DFT results

the initially bare MgO(100) surface at HF coverage of 17.0 nm⁻² (1.41 nm² cell) was studied in r2SCAN+rVV10 (remark: a rebuilt layer, which a real surface needn't reach), where its mean net atomic charge (Bader) before modification, surface Mg that gains 1 added F neighbors equals 1.74 e, its Q_Bader (mean, after modification) of surface Mg bonded to 1 added F equals 1.75 e, its average backbond length to O before the modification for surface Mg bound to 1 of the added F (intact backbonds only) equals 2.102 Å and its avg. Mg-O back bond length, modified surface, intact bonds, surface Mg with 1 added F equals 2.108 Å.

Within r2SCAN+rVV10, monolayer MoS2 with 5.7 O per nm² adsorbed (1.40 nm² cell) (remark: a rebuilt layer, which a real surface needn't reach) is found to have a mean net atomic charge (Bader) before modification, surface Mo that gains 1 added O neighbors of 1.33 e, a Q_Bader (mean, after modification) of surface Mo bonded to 1 added O of 1.53 e, an average backbond length to S before the modification for surface Mo bound to 1 of the added O (intact backbonds only) of 2.403 Å and an avg. Mo-S back bond length, modified surface, intact bonds, surface Mo with 1 added O of 2.403 Å.

initially clean amorphous InGaZnO4 after adsorption of 12.0 HF/nm² (1.16 nm² cell) was studied in r2SCAN+rVV10 (remark: a rebuilt layer, which a real surface needn't reach; one patch of a glass that a learned potential made), where its mean net atomic charge (Bader) before modification, surface Zn that gains 2 added F neighbors equals 1.28 e, its Q_Bader (mean, after modification) of surface Zn bonded to 2 added F equals 1.43 e, its average backbond length to O before the modification for surface Zn bound to 2 of the added F (intact backbonds only) equals 1.921 Å and its avg. Zn-O back bond length, modified surface, intact bonds, surface Zn with 2 added F equals 2.055 Å.

the initially bare GaN(10-10) surface at HF coverage of 3.0 nm⁻² (0.99 nm² cell) was studied in r2SCAN+rVV10, where its mean net atomic charge (Bader) before modification, surface Ga that gains 1 added F neighbors equals 1.55 e, its Q_Bader (mean, after modification) of surface Ga bonded to 1 added F equals 1.80 e, its average backbond length to N before the modification for surface Ga bound to 1 of the added F (intact backbonds only) equals 1.867 Å and its avg. Ga-N back bond length, modified surface, intact bonds, surface Ga with 1 added F equals 1.936 Å.

initially unpassivated InP(110) with fluorine adsorbed to an areal density of 8.2 atoms/nm² (1.47 nm² cell) was studied in r2SCAN+rVV10 (remark: a rebuilt layer, which a real surface needn't reach), where its mean net atomic charge (Bader) before modification, surface P that gains 1 added F neighbors equals -0.82 e and its Q_Bader (mean, after modification) of surface P bonded to 1 added F equals 0.78 e.

Within r2SCAN+rVV10, initially bare Al(100), after adsorbing 0.8 F per nm² (1.27 nm² cell) is found to have a mean net atomic charge (Bader) before modification, surface Al that gains 1 added F neighbors of 0.00 e, a Q_Bader (mean, after modification) of surface Al bonded to 1 added F of 0.55 e, an average initial length of the Al–Al back bonds left unbroken by the modification, for surface Al atoms that bond to 1 added F of 2.840 Å and a mean Al–Al back-bond length after modification, intact back bonds of surface Al bonded to 1 added F of 2.868 Å.

Pt(111) slab, initially bare, with Br surface coverage of 5.0 atoms per square nanometre (0.80 nm² cell) was studied in r2SCAN+rVV10 (remark: r2SCAN+rVV10's magnetism here may be an artefact), where its mean net atomic charge (Bader) before modification, surface Pt that gains 1 added Br neighbors equals -0.05 e, its Q_Bader (mean, after modification) of surface Pt bonded to 1 added Br equals 0.05 e, its average initial length of the Pt–Pt back bonds left unbroken by the modification, for surface Pt atoms that bond to 1 added Br equals 2.782 Å and its mean Pt–Pt back-bond length after modification, intact back bonds of surface Pt bonded to 1 added Br equals 2.788 Å.

Within r2SCAN+rVV10, Cu(100) slab, initially bare, with N surface coverage of 3.9 atoms per square nanometre (1.01 nm² cell) is found to have a mean net atomic charge (Bader) before modification, surface Cu that gains 1 added N neighbors of -0.01 e, a Q_Bader (mean, after modification) of surface Cu bonded to 1 added N of 0.22 e, an average initial length of the Cu–Cu back bonds left unbroken by the modification, for surface Cu atoms that bond to 1 added N of 2.503 Å and a mean Cu–Cu back-bond length after modification, intact back bonds of surface Cu bonded to 1 added N of 2.548 Å.

initially unpassivated TiN(100) with oxygen adsorbed to an areal density of 11.2 atoms/nm² (0.71 nm² cell) was studied in r2SCAN+rVV10 (remark: a rebuilt layer, which a real surface needn't reach; the slab may be too thin), where its mean Bader charge of lifted surface Ti bonded to 4 O from the added atoms, before modification equals 1.84 e, its mean Bader charge on the modified surface, lifted Ti bonded to 4 added O equals 2.22 e, its Ti–N bond length before modification, averaged over the intact back bonds of raised surface Ti bonded to 4 added O equals 2.117 Å and its avg. Ti–N backbond length, post-modification (intact bonds only, raised surface Ti with 4 added O attached) equals 1.863 Å.

initially unpassivated RuAl(110) with fluorine adsorbed to an areal density of 8.0 atoms/nm² (1.00 nm² cell) was studied in r2SCAN+rVV10 (remark: a rebuilt layer, which a real surface needn't reach; r2SCAN+rVV10's magnetism here may be an artefact), where its mean net atomic charge (Bader) before modification, surface Al that gains 1 added F neighbors equals 1.72 e, its Q_Bader (mean, after modification) of surface Al bonded to 1 added F equals 1.92 e, its average backbond length to Ru before the modification for surface Al bound to 1 of the added F (intact backbonds only) equals 2.571 Å and its avg. Al-Ru back bond length, modified surface, intact bonds, surface Al with 1 added F equals 2.551 Å.

initially unpassivated NiAl(110) with sulfur adsorbed to an areal density of 17.3 atoms/nm² (0.92 nm² cell) was studied in r2SCAN+rVV10 (remark: a rebuilt layer, which a real surface needn't reach; r2SCAN+rVV10's magnetism here may be an artefact), where its mean net atomic charge (Bader) before modification, surface Al that gains 1 added S neighbors equals 1.88 e, its Q_Bader (mean, after modification) of surface Al bonded to 1 added S equals 1.92 e, its average backbond length to Ni before the modification for surface Al bound to 1 of the added S (intact backbonds only) equals 2.475 Å and its avg. Al-Ni back bond length, modified surface, intact bonds, surface Al with 1 added S equals 2.509 Å.

Within r2SCAN+rVV10, amorphous HfO2 with 6.7 OH/nm² after adsorption of 0.8 HF/nm² (1.20 nm² cell) (remark: a rebuilt layer, which a real surface needn't reach; one patch of a glass that a learned potential made) is found to have a mean net atomic charge (Bader) before modification, surface Hf that gains 1 added F neighbors of 2.74 e, a Q_Bader (mean, after modification) of surface Hf bonded to 1 added F of 2.78 e, an average backbond length to O before the modification for surface Hf bound to 1 of the added F (intact backbonds only) of 2.148 Å and an avg. Hf-O back bond length, modified surface, intact bonds, surface Hf with 1 added F of 2.161 Å.

the (10-10) face of beta-Si3N4, initially pristine, after chlorine adsorption to a coverage of 9.1 atoms per nm² (1.32 nm² cell) was studied in r2SCAN+rVV10 (remark: a rebuilt layer, which a real surface needn't reach), where its mean net atomic charge (Bader) before modification, surface Si that gains 1 added Cl neighbors equals 3.12 e, its Q_Bader (mean, after modification) of surface Si bonded to 1 added Cl equals 3.18 e, its average backbond length to N before the modification for surface Si bound to 1 of the added Cl (intact backbonds only) equals 1.666 Å and its avg. Si-N back bond length, modified surface, intact bonds, surface Si with 1 added Cl equals 1.728 Å.

the initially bare (10-10) surface of AlN after replacing 1.1 N per nm² with 3 Cl each (0.93 nm² cell) was studied in r2SCAN+rVV10, where its mean net atomic charge (Bader) before modification, surface Al that gains 1 added Cl neighbors equals 2.47 e, its Q_Bader (mean, after modification) of surface Al bonded to 1 added Cl equals 2.49 e, its average backbond length to N before the modification for surface Al bound to 1 of the added Cl (intact backbonds only) equals 1.861 Å and its avg. Al-N back bond length, modified surface, intact bonds, surface Al with 1 added Cl equals 1.877 Å.

the HBr/α-Al2O3(0001) adsorption system (10.2 molecules nm⁻², initially clean surface) (1.37 nm² cell) was studied in r2SCAN+rVV10 (remark: a rebuilt layer, which a real surface needn't reach), where its mean net atomic charge (Bader) before modification, surface O that gains 1 added H neighbors equals -1.71 e, its Q_Bader (mean, after modification) of surface O bonded to 1 added H equals -1.55 e, its average backbond length to Al before the modification for surface O bound to 1 of the added H (intact backbonds only) equals 1.843 Å and its avg. O-Al back bond length, modified surface, intact bonds, surface O with 1 added H equals 1.932 Å.

Ag(100) slab, initially bare, with Br surface coverage of 6.0 atoms per square nanometre (1.33 nm² cell) was studied in r2SCAN+rVV10, where its mean net atomic charge (Bader) before modification, surface Ag that gains 2 added Br neighbors equals -0.02 e, its Q_Bader (mean, after modification) of surface Ag bonded to 2 added Br equals 0.20 e, its average initial length of the Ag–Ag back bonds left unbroken by the modification, for surface Ag atoms that bond to 2 added Br equals 2.870 Å and its mean Ag–Ag back-bond length after modification, intact back bonds of surface Ag bonded to 2 added Br equals 2.883 Å.